formula & space group & method & CBM effective mass [m₀] \\
\hline
CrZnTlCl6 & P312, No. 149 & r²SCAN+U+rVV10 & 6.90 \\
Th4PaO10 & I4/m & DFT-r2SCAN & 3.60 \\
LuTl2KF6 & I4/m, No. 87 & DFT-r2SCAN & 0.56 \\
NH4FeCl4 & I41/a, No. 88 & r²SCAN+U+rVV10 & 38.00 \\
Rb2SeO3 & P321, No. 150 & DFT-r2SCAN & 1.70 \\
YICl2 & C2/m & r²SCAN+rVV10 & 1.00 \\
CrSrNaO4 & P21/m, No. 11 & r²SCAN+U & 14.00 \\
NiMgY2O6 & R-3, No. 148 & r²SCAN+U & 2.90 \\